Computed values

Task: estimate the DFT (r2SCAN) result for In on the Al site in monoclinic Mg2RhAl4Ge2 in C2/m, #12 (substitution level 1/16).
Answer: substitution energy 0.9 eV

Q: What does rVV10 give for Se substituting for S (3-fold site) in LaCr6S8 in R-3 (1 in 16) (remark: doubtful: it includes the strain energy of another functional's geometry)?
A: The substitution energy is 1.1 eV.

Task: estimate the hybrid DFT (HSE06) result for Hg substituting for Ga in V2GaC in P63/mmc (1 in 8).
Answer: substitution energy 1.2 eV

Q: What does r²SCAN+D3(BJ) give for Bi on the Pt site (site 1 of 2) in trigonal TiPt4Se10 in P-3m1, #164 (substitution level 1/12)?
A: The substitution energy is 1.3 eV.

Q: What does DFT-PBEsol give for Ta on the Y site (15-fold site) in Mn5Si3-type Y5Si3 (substitution level 1/20)?
A: The substitution energy is 1.7 eV.

Q: What does hybrid DFT (HSE06) give for Na substituting for Sr in Sr2RuZnO6 in C2/m (1 in 8) (remark: doubtful: the cells may be in different spin or electronic states, so their differences needn't come from the stated change)?
A: The substitution energy is 4.7 eV.

Task: estimate the revTPSS result for Sb on the Y site in 2H-YCuO2 (substitution level 1/8) (remark: doubtful: it includes the strain energy of another functional's geometry).
Answer: substitution energy 6.5 eV

Task: estimate the DFT (LDA) result for Pb on the Cu site (site 1 of 2) in orthorhombic Cu2InAlO4 in Pmma, #51 (substitution level 1/8).
Answer: substitution energy 0.9 eV

Task: estimate the DFT (r2SCAN) result for Br on the O site in delafossite copper indium oxide (substitution level 1/14).
Answer: substitution energy 4.0 eV

Task: estimate the DFT (LDA) result for As on the S site in tetragonal Be2SSe in I-42d, #122 (substitution level 1/8) (remark: doubtful: it includes the strain energy of another functional's geometry).
Answer: substitution energy 3.2 eV

Task: estimate the DFT (r2SCAN) result for Cu on the Ni site in orthorhombic nickel diphosphide (NiP2) in Pnnm, #58 (substitution level 1/8).
Answer: substitution energy 1.8 eV

Q: What does hybrid DFT (HSE06) give for Al substituting for Hg in CuHgF5 in C2/m (1 in 4)?
A: The substitution energy is -9.2 eV.